crystal & symmetry & system & method & remark & result \\
\hline
Ti2ZrMoSe6S2 & C2 & - & r2SCAN+rVV10 & - & density 5.128 g cm⁻³; average nearest-neighbor distance 2.517 angstrom; a-axis lattice constant 12.18 angstrom; lattice parameter b 7.103 angstrom; lattice parameter c 6.145 angstrom; cell angle beta (conventional cell) 90.39 deg \\
TiMo2Al8 & Cm & neutral Al vacancy (site 3 of 8), 33-atom cell & HSE06 & - & density of states within about 0.4 eV of the Fermi energy 0.288 states/eV per atom \\
HfZr2Cu & P4/mmm & neutral Zr-on-Cu antisite, 32-atom cell & r²SCAN & - & density of states within about 0.4 eV of the Fermi energy 1.002 states/eV per atom \\
Mn-Zn-Ga compound Mn$_3$Zn$_2$Ga$_2$ & C2/m & (100) surface, 13.4 Å film & LDA & - & work function φ 4.41 eV \\
In$_2$Al$_2$AsSb$_3$ & Pm & neutral antisite As on the Al sublattice (AsAl) (next to 1 As and 3 Sb), 32-atom cell, from the pure elements & MACE-MPA-0+D3(BJ) (machine-learned potential) & - & defect formation enthalpy ΔH$_f$ 1.27 eV \\
Ge2Sn2Se3Te & Amm2 & - & HISS & - & computed E$_g$ 0.63 eV \\
Ti$_3$Sb (titanium antimonide) & Pm-3m & (111) surface, 4.7 Å film & rMS-RPBEl & doubtful: it includes the strain energy of another functional's geometry & surface formation energy 1.42 J/m2 \\
V-Rh-Ga compound V$_6$RhGa & Pm-3 & Rh-site Ag ($\mathrm{Ag_{Rh}}$), 1 in 4 & HSE06 & - & density of states within about 0.4 eV of the Fermi energy 0.749 states/eV per atom \\
LaNbSi3 & P63/mmc & (11-20) surface, 6.2 Å film & PBEsol & - & work function φ 4.47 eV \\
La-Y-Bi compound LaY$_5$Bi$_6$ & C2/m & (010) surface, 20.0 Å film & PBEsol & - & surface formation energy 1.06 J/m2 \\
HfZrCN & P3m1 & (11-20) surface, 4.8 Å film & r²SCAN & - & density of states within about 0.2 eV of the Fermi energy 0.523 states/eV per atom \\
Ag-Al compound Ag$_4$Al$_7$ & P1 & - & r²SCAN & - & density of states within about 0.4 eV of the Fermi energy 0.300 states/eV per atom \\
WMoSiGe$_3$ & Amm2 & neutral antisite Si on the W sublattice (SiW), 36-atom cell, from the pure elements & r2SCAN+SOC & doubtful: it includes the strain energy of another functional's geometry & defect formation enthalpy ΔH$_f$ 4.43 eV \\
Li-Sr-Bi compound LiSrBi & Pnma & - & r2SCAN+D4 & - & E$_f$ -1.00 eV atom⁻¹ \\
BaZnSe$_2$ (barium zinc selenide) & P4$_2$/m & (101) surface, 8.5 Å film & HSE03+SOC & - & computed E$_g$ 2.87 eV \\
CdHg$_3$Se$_2$Te$_2$ & R3m & - & MACE-MPA-0 (machine-learned potential) & without LO-TO splitting & highest-frequency Γ mode without LO–TO splitting 155 cm-1 \\